DFT results

- V13Cr3 in Amm2, neutral V-on-Cr antisite (next to 1 Cr and 7 V), 32-atom cell, Cr-rich: r²SCAN defect formation energy -0.15 eV
- LaNiO2 in P4/mmm, Ba_La, 1 out of 8: r²SCAN (remark: doubtful: it includes the strain energy of another functional's geometry) substitution energy 1.21 eV
- SnAu2F8 in P-1: HSE06+D3(BJ) theoretical band gap 3.12 eV
- Li2AcBS4 in I-42m, (100) surface, 6.3 Å film: HSE06 theoretical band gap 2.91 eV
- TiCoPtAl in R3m, Nb_Ti, 1 out of 8: HSE06 (remark: doubtful) net spin moment of the cell 0.250 μB, largest spin moment on one atom 1.845 μB
- CaAg6Ga4 in P-6m2: PET-MAD-S 1.6 (machine-learned potential) energy of formation -0.13 eV per atom
- ZrGe3, (001) slab, around 10 angstroms thick, outermost zirconium swapped out for hafnium: GGA-PBEsol mean distance to the nearest neighbour 2.573 Å, height between the outermost atoms 7.834 Å, distance from a replaced site to the nearest atom of the rest of the film 2.711 Å
- V2SnO6 in P-31m: PBEsol+SOC density of states within about 0.4 eV of the Fermi level 0.488 states/eV per atom, largest spin moment on one atom 0.866 μB, largest orbital moment on one atom, in size 0.020 μB
- Sc4BiSe3 in Pmmm, neutral V_Se (site 1 of 2), simulation box of 32 atoms: r²SCAN mean outward shift of the defect site's first shell of neighbours 0.006 Å, largest shift of a host atom 0.075 Å
- CrIr in P4/mmm, (110) surface, 5.6 Å film: PET-OMat-S (machine-learned potential) surface energy 2.92 J/m²
- Hf3Te2 in I4/mmm, Fe_Hf (13-fold site), 1 out of 15: HSE06 (remark: doubtful: it includes the strain energy of another functional's geometry) substitution energy 1.61 eV
- Mg2FeTaO6 in R3, Cl_O (site 1 of 2), doped with 16.7% chlorine: PBEsol+U (remark: not the ground state) net spin moment of the cell 4 μB, largest spin moment on one atom 3.731 μB
- Co3Pd in I4/mmm, (100) surface, 5.4 Å film: r²SCAN+rVV10 density of states within about 0.2 eV of the Fermi level 0.925 states/eV per atom, spin polarisation near the Fermi level -70.27 %, largest spin moment on one atom 2.147 μB
- Cr3Co5 in Cmmm: r²SCAN (remark: doubtful) volume 11.6 Å³ per atom
- RuTlOCl4, sheet: rMS-RPBEl work function 6.56 eV
- LaPdP in P63/mmc, Zn_Pd, 1 out of 8: r²SCAN-L (remark: doubtful) density of states within about 0.4 eV of the Fermi level 0.500 states/eV per atom